First-principles data

According to optB86b-vdW, the tin selenide Sn₅Se₆ [C2/m] has a ΔE_f of -0.41 eV per atom. According to r2SCAN, famatinite-type In₀.₂₅Ga₀.₇₅P has a ΔE_f of -0.47 eV per atom. According to r2SCAN, Mn2FeAl3 [C2/m] has a ΔE_f of -0.29 eV per atom. At the r2SCAN level, the titanium vanadium germanide Ti₄VGe₃ [I4/mcm] shows a ΔE_f of -0.69 eV per atom.